{"formula": "short-circuited V(110)/Pca2_1-HfO2(001)/V(110) heterostructure", "case": "single-domain ferroelectric 8 cation planes thick, misfit taken up by straining bcc V, abrupt interfaces, taking P = 0 for cubic fluorite", "xc": "r²SCAN+rVV10", "remark": "this method missed its lab check; includes any change in the interface's bonding", "n-type SBH difference between polarization states (away from minus toward the electrode) [eV]": 0.37, "change in electron Schottky barrier height on polarization reversal, scaled to a thick film (P away from minus toward the electrode) [eV]": 0.40, "effective screening length of the electrodes [Å]": 0.032}
{"formula": "short-circuited Ru(0001)/Pca2_1-Hf0.5Zr0.5O2(111)/Ru(0001) heterostructure", "case": "6 cation planes thick, ordered alloy, hcp Ru strained to fit the film, abrupt single-domain model, polarization counted from cubic fluorite, with 1/2 H added for each outermost cation at its top interface, at the top electrode", "xc": "TASK on r²SCAN+rVV10 geometries", "remark": "the same calculation in r2SCAN+rVV10 missed its lab check; includes any change in the interface's bonding", "n-type SBH difference between polarization states (away from minus toward the electrode) [eV]": -0.01}